Calculated properties

## Cd2HgS3 (Imm2)
HSE results
calculated smallest direct gap: 1.514 eV

## BaGeTeO6 (#188)
HSE results
calculated smallest direct gap: 5.255 eV

## ZnCdSbN3 (#8)
B3PW91 results
calculated smallest direct gap: 1.279 eV
median energy of the optical transitions: 6.371 eV

## C12H6N2O2S (#14), under 4 GPa pressure
PBE0 results
calculated smallest direct gap: 3.723 eV